DFT-r2SCAN gives ordered GaP₀.₂As₀.₂Sb₀.₆ in No. 160 a unit-cell edge length a of 4.184 Å, a c of 51.20 Å, a ρ of 5.262 g/cc, a ⟨d_NN⟩ of 2.505 Å, a shortest P–neighbor distance in the first coordination shell of 2.360 Å and a longest P–neighbour distance in the first coordination sphere of 2.508 Å.